r2SCAN meta-GGA predicts that the (010) ordered Mg$_{0.5}$Cd$_{0.5}$O surface (space group Pmmn) (thickness t = 9.0 Å) has a surface energy σ of 0.8 J/m2.

r2SCAN meta-GGA predicts that RbLi2AcBiSb (space group No. 12) has a volume per atom of 33 Å^3/atom.

DFT (PBEsol) gives HfZr$_{3}$Ti$_{4}$Mn$_{4}$Ru$_{4}$ (space group P-43m) a density ρ of 8.895 g cm⁻³, an avg. NN distance r$_{NN}$ of 2.675 angstrom, a unit-cell edge length a of 6.185 angstrom, an average distance d$_{avg}$ from Zr to the 8 nearest atoms of 2.680 angstrom and an average distance d$_{avg}$ from Hf to the 8 nearest atoms of 2.674 angstrom.

DFT (PBEsol) gives Er$_\text{Cd}$ in B1 cadmium monosulfide (site fraction 1/16) a unit-cell edge length a of 5.416 angstrom, a ⟨d$_{NN}$⟩ (dopant site, 6-fold coordination) of 2.743 angstrom and a volume change per atom of 1.039 %.

r2SCAN meta-GGA gives v$_\text{Ti}^{×}$ (site 3 of 3) in Ti$_{5}$Cu$_{3}$ (space group P4/mmm) (supercell of 32 atoms) a N(E) within ~0.4 eV of E$_{F}$ of 1.041 states/eV per atom.

r2SCAN meta-GGA gives Sc$_{3}$BiSbTe (space group C2) a N(E) within ~0.4 eV of E$_{F}$ of 0.466 states/eV per atom and a mixing energy relative to Sc$_{3}$Sb$_{2}$Te and Sc$_{3}$Bi$_{2}$Te in the C2/c structure of 0.101 meV/atom.

DFT-LDA gives Cs$_{2}$GeCl$_{5}$Br (space group I4mm) (remark: doubtful) a harmonic average of the effective mass of holes over crystal directions of 1.696 m_e.

r2SCAN meta-GGA gives Sb$_\text{In}^{×}$ (site 1 of 3) in In$_{3}$Al$_{3}$P$_{5}$Sb (space group Cm) (supercell of 36 atoms) an average nearest-neighbor outward relaxation at the defect site of 0.131 angstrom and a maximum host-atom displacement of 0.319 angstrom.

HSE06 hybrid DFT predicts that a neutral N vacancy (site 4 of 4) in Al2B5N7 (space group Cm) (42-atom cell, from the pure elements) (remark: doubtful: it includes the strain energy of another functional's geometry) has an E$_{f}$ of 7.8 eV.

HSE06 hybrid DFT predicts that the (010) LuO$_{2}$ surface (space group C2/m) (thickness t = 3.6 Å) has a surface energy σ of 1.3 J/m2.

PBEsol+D3 predicts that the (001) AgCuO$_{2}$ surface (space group P2$_{1}$/c) (thickness t = 9.6 Å) has a work function φ of 5.6 eV.

GAM predicts that Ni$_\text{Cu}$ in stannite Cu$_{2}$HgSnS$_{4}$ (site fraction 1/8) has a total magnetization of the cell of 1.075 μB and a largest single-site spin moment (m$_{max}$) of 0.768 μB.

HSE06 hybrid DFT gives the (010) InAl$_{2}$Sb$_{3}$ surface (space group Cc) (thickness t = 20.0 Å) a theoretical energy gap of 1.3 eV.

HSE06 hybrid DFT predicts that the (010) surface of Cs2K2OsO4 (space group C2/m) (6.4 Å film) has an avg. NN distance r$_{NN}$ of 2.272 angstrom, a separation of the film's two opposite outermost atomic planes of 4.782 angstrom and a shortest nearest-neighbor distance of 1.842 angstrom.

DFT (PBEsol) gives Co$_{2}$Al$_{5}$ (space group P6$_{3}$/mmc) a formation enthalpy of -0.5 eV/atom. Experiment gives Co2Al5 (P63/mmc) a formation enthalpy of -70 kcal/mol (298 K).

MACE-MPA-0 (machine-learned potential) gives Zn$_\text{Cu}$ (site 2 of 5) in SrZrCu$_{10}$ (space group Pmmm) (site fraction 1/20) a substitution energy E$_{sub}$ of -0.2 eV.

r2SCAN+rVV10 predicts that PdNb$_{2}$Te$_{6}$ (space group C2/m) has a formation enthalpy of -0.5 eV/atom.

DFT (PBEsol) predicts that Zr2AgZn6 (space group P6/mmm) has a N(E) within ~0.2 eV of E$_{F}$ of 0.475 states/eV per atom.

DFT (PBEsol) gives Y$_{3}$Ni$_{2}$CuAl$_{3}$ (space group P-62m) a theoretical energy gap of 0.0 eV.

HSE12s predicts that Ti$_\text{Zr}$ in Zr$_{2}$ZnN (space group R-3m) (site fraction 1/14) has a N(E) within ~0.4 eV of E$_{F}$ of 0.368 states/eV per atom.

rVV10 predicts that YCoAl5 (space group P4/mmm) (remark: doubtful: it includes the strain energy of another functional's geometry) has a formation enthalpy of -0.5 eV/atom.

DFT (PBEsol) gives the (110) Cs$_{3}$Te$_{2}$Se$_{2}$ surface (space group P-1) (thickness t = 13.1 Å) a surface energy σ of 0.1 J/m2.

DFT (PBEsol) gives Fe$_\text{Nb}$ in cubic pyrochlore calcium pyroniobate (site fraction 1/8) (remark: doubtful) a theoretical max. energy gap near E$_{F}$ of 0.253 eV. When undoped Ca2Nb2O7 (phase not stated) is measured, the band gap is 4.3 eV (powder).

r2SCAN meta-GGA predicts that MgCd$_{3}$S$_{3}$Se (space group Cm) has a formation enthalpy of -1.0 eV/atom.